Calculated properties

MgZr2O5 (Cmcm, #63), under biaxial strain of +1.5% in the (001) plane, other dimensions fixed by MACE-MPA-0 (machine-learned potential) → energy relative to the unstrained cell 6.422 meV/atom, mean in-plane stress, positive in tension 4.719 GPa